First-principles data

formula, symmetry, case, functional, remark, result
tantalum heminitride, P-31m, "Mn-for-N substitution, lowest-energy inequivalent site", optB86b-vdW on r2SCAN geometries, not checked against measurements, solution energy (against bulk Mn and N2) 6.71 eV
molybdenum, Im-3m, "interstitial He, lowest-energy site, He coordinated by 4 Mo, relative to He gas", DFT-r2SCAN, not checked against measurements, solution energy (without zero-point energy) 5.38 eV; solution energy (with zero-point energy) 5.47 eV
amorphous SiBCN network in which 8% of the atoms are hydrogen (simulation cell Si28B24N54C8H10), -, "one H2 molecule, lowest-energy interstitial site of one cell, centre 2.31 Å from the nearest pristine host atom, shortest nonbonded contact H···H 2.31 Å", r2SCAN on r2SCAN+rVV10 geometries, "not checked against measurements; the glass is a bond-switching model; for the intact gas, which may also react with the glass", "solution energy (from the free gas, negative if bound) -0.06 eV"
an extra Zn atom in amorphous Al2O3, -, "charge 0, mean over cells' lowest sites", DD-PBE0 on r2SCAN geometries, not checked against measurements; a learned potential made the glass, solution energy (against a free Zn atom) 0.76 eV
TiAlN2, I41/amd, "Co-for-N substitution, ordered phase of the alloy", DFT-r2SCAN, not checked against measurements, solution energy (against bulk Co and N2) 7.75 eV
added Ga atom in a-SiCN:H (H content 21 at.%), -, "charge +1, Fermi level at the gap centre, ⟨lowest-energy site⟩ averaged over the simulation cells", r2SCAN+rVV10 on r2SCAN geometries, not checked against measurements; the glass is a bond-switching model; the guest binds to a flaw of the glass in some cells; the glass settled further in some cells, solution energy (against bulk Ga) -0.06 eV; solution energy (against a free Ga atom) -3.09 eV
CuAl2, I4/mcm, "interstitial B, most stable site, B next to 5 Al and 2 Cu, B taken from B2H6 with release of H2", r2SCAN+rVV10 on rescaled r2SCAN geometries, not checked against measurements, solution energy (without zero-point energy) 1.15 eV; solution energy (with zero-point energy from r2SCAN) 0.81 eV
titanium disilicide, Fddd, "interstitial B, B at the most stable site, with 4 Si and 2 Ti neighbors, relative to α-rhombohedral boron", DFT-r2SCAN, not checked against measurements, solution energy (without zero-point energy) 0.62 eV
amorphous Ti42Si8N50 with one added W atom, -, "relaxation started from the biggest holes in the network, averaged over sites", RPBE on r2SCAN geometries, not checked against measurements; a learned potential made the glass; the glass settled further at some sites, solution energy (against bulk W) 1.11 eV
ruthenium monoaluminide, Pm-3m, "O trapped at a vacancy of Ru, O coordinated by 2 Al and 3 Ru, vacancy formation energy included, O from H2O releasing H2, removed Ru referenced to elemental Ru", PBEsol on rescaled r2SCAN geometries, not checked against measurements, solution energy (without zero-point energy) 2.68 eV; solution energy (with zero-point energy from r2SCAN) 2.47 eV
IrAl, Pm-3m, "S trapped at a vacancy of Ir, S next to 8 Al and 1 Ir, including the vacancy's formation, S taken from H2S with release of H2, removed Ir referred to the pure element", RPBE on rescaled r2SCAN geometries, "not checked against measurements; the real crystal is probably full of vacancies, unlike this ideal one", solution energy (without zero-point energy) 3.71 eV; solution energy (with zero-point energy from r2SCAN) 3.62 eV
Hf, P63/mmc, "interstitial N, most stable site, N next to 6 Hf, N taken from N2 gas", DFT-r2SCAN, this method missed its lab check on heats of solution, solution energy (without zero-point energy) -4.31 eV; solution energy (with zero-point energy) -4.30 eV
an extra Ca atom in amorphous AlN, -, "charge 0, mean over cells' lowest sites", PBEsol on r2SCAN geometries, not checked against measurements; a learned potential made the glass, solution energy (against bulk Ca) -0.04 eV; solution energy (against a free Ca atom) -2.14 eV
ZrB2, P6/mmm, Co on B's site, PBEsol on r2SCAN geometries, not checked against measurements; may not be converged with the cell's size, solution energy (against bulk Co and bulk B) 2.87 eV
interstitial Ga atom in phosphosilicate glass with P/Si ratio 1/8, -, "charge +2, Fermi level at the gap centre, ⟨lowest-energy site⟩ averaged over the simulation cells", DD-PBE0 on r2SCAN geometries, not checked against measurements; the glass is a bond-switching model, solution energy (against a free Ga atom) -0.87 eV
added molybdenum atom in amorphous silicon oxycarbide with 9% C and no H, -, "charge +3, Fermi level at the gap centre, ⟨lowest-energy site⟩ averaged over the simulation cells", PBEsol on r2SCAN geometries, not checked against measurements; the glass is a bond-switching model, solution energy (against bulk Mo) 8.08 eV; solution energy (against a free Mo atom) 0.96 eV
amorphous CaMgSi2O6 with one added Co atom, -, "charge -1, Fermi level at the gap centre, ⟨lowest-energy site⟩ averaged over the simulation cells", DFT-r2SCAN, not checked against measurements; a learned potential made the glass, solution energy (against bulk Co) 4.04 eV; solution energy (against a free Co atom) -0.59 eV
Si4O5N2 in the amorphous state, -, "one H2 molecule, at the minimum-energy site of one simulation cell, centre 2.89 Å from the closest atom of the guest-free glass, closest contact H···O = 2.73 Å", r2SCAN on r2SCAN+rVV10 geometries, not checked against measurements; a learned potential made the glass, "solution energy (from the free gas, negative if bound) -0.05 eV"
amorphous silicon oxycarbide with 9% C and no H (modelled as Si42C10O64), -, "one H2 molecule, at one cell's lowest site, centred 2.94 Å from the nearest atom of the undisturbed glass, closest contact H to O 2.59 Å", PBE0-D3(BJ) on r2SCAN+rVV10 geometries, not checked against measurements; the glass is a bond-switching model, "solution energy (from the free gas, negative if bound) -0.15 eV"
interstitial Rh in fluorinated silica glass (SiOF) containing 7% F, -, "charge +3, Fermi level at the gap centre, ⟨lowest-energy site⟩ averaged over the simulation cells", HSE06 on r2SCAN geometries, not checked against measurements; the glass is a bond-switching model, solution energy (against a free Rh atom) 5.87 eV
amorphous SiOCN network in which 11% of the atoms are hydrogen (simulation cell Si40O40N18C10H14), -, "one Cl2 molecule, at the minimum-energy site of one simulation cell, centre 2.9 Å from the closest atom of the guest-free glass, closest contact Cl···N = 2.62 Å", r2SCAN on r2SCAN+rVV10 geometries, "not checked against measurements; the glass is a bond-switching model; for the intact gas, which may also react with the glass", "solution energy (from the free gas, negative if bound) -0.36 eV"
non-crystalline SiCN hydrogenated to 21 at.% H (cell formula Si46N32C26H28), -, "one triplet O2 molecule, at the minimum-energy site of one simulation cell, centre 2.54 Å from the closest atom of the guest-free glass, closest contact O···H = 2.47 Å", rev-vdW-DF2 on r2SCAN+rVV10 geometries, "not checked against measurements; the glass is a bond-switching model; the search can miss sites where the gas takes an electron or reacts; for the intact gas, which may also react with the glass", "solution energy (from the free gas, negative if bound) -0.31 eV"
amorphous Nb2O5 with one added Mo atom, -, "q = 0, average of the lowest-energy sites of the cells", DD-PBE0 on r2SCAN geometries, not checked against measurements; a learned potential made the glass, solution energy (against a free Mo atom) -4.41 eV
added sodium atom in borosilicate glass with B:Si = 4:15, -, "charge +1, Fermi level at the gap centre, ⟨lowest-energy site⟩ averaged over the simulation cells", HSE06 on r2SCAN geometries, not checked against measurements; the glass is a bond-switching model, solution energy (against a free Na atom) -2.91 eV
"interstitial Cu in organosilicate glass (SiCOH), CH3/Si = 1/3", -, "charge -1, Fermi level at the gap centre, ⟨lowest-energy site⟩ averaged over the simulation cells", DFT-r2SCAN, not checked against measurements; the glass is a bond-switching model, solution energy (against bulk Cu) 4.28 eV; solution energy (against a free Cu atom) 0.39 eV
columbium, Im-3m, "C trapped at a vacancy, vacancy creation plus C insertion beside 6 Nb, CH4 dissociating to supply C and give off H2", RPBE on rescaled r2SCAN geometries, not checked against measurements, solution energy (without zero-point energy) 2.83 eV; solution energy (with zero-point energy from r2SCAN) 2.29 eV
Ru2Al3, I4/mmm, "interstitial N, most stable position, N coordination: 2 Al + 4 Ru, N source: N2(g)", PBEsol on rescaled r2SCAN geometries, not checked against measurements, solution energy (without zero-point energy) 0.24 eV; solution energy (with zero-point energy from r2SCAN) 0.27 eV
amorphous InGaZnO4 with one added Ga atom, -, "charge +3, Fermi level at the gap centre, ⟨lowest-energy site⟩ averaged over the simulation cells", DD-PBE0 on r2SCAN geometries, not checked against measurements; a learned potential made the glass, solution energy (against a free Ga atom) -7.51 eV
amorphous AlN, -, "one Kr atom, at one cell's lowest site, centred 2.15 Å from the nearest atom of the undisturbed glass, closest contact Kr to N 2.49 Å", r2SCAN on r2SCAN+rVV10 geometries, not checked against measurements; a learned potential made the glass, "solution energy (from the free gas, negative if bound) 5.12 eV"
interstitial Ca atom in a-SiOₓ (x = 1.5), -, "charge +2, Fermi level at the gap centre, ⟨lowest-energy site⟩ averaged over the simulation cells", HSE06 on r2SCAN geometries, not checked against measurements; the glass is a bond-switching model; the glass settled further in some cells, solution energy (against a free Ca atom) -1.93 eV
amorphous Nb2O5, -, "one Ne atom, at one cell's lowest site, centred 2.88 Å from the nearest atom of the undisturbed glass, closest contact Ne to O 2.89 Å", r2SCAN+rVV10, not checked against measurements; a learned potential made the glass, "solution energy (from the free gas, negative if bound) -0.15 eV; zero-point correction to the solution energy 0.01 eV"
an extra Cu atom in amorphous ZnSnO3, -, "charge +2, Fermi level at mid-gap, mean over cells' lowest sites", HSE06 on r2SCAN geometries, not checked against measurements; a learned potential made the glass, solution energy (against a free Cu atom) -4.39 eV